Simulation summary

1. reaction of Mo(PF₃)₆ gas with 12 NH₃ gas to form solid molybdenum, 6 N₂(g), 6 PH₃(g) and 18 HF(g): ωB97M(2) with measured sublimation enthalpies (remark: the same calculation in ωB97M-V missed its lab check) reaction enthalpy ΔH at T = 298 K 17.62 eV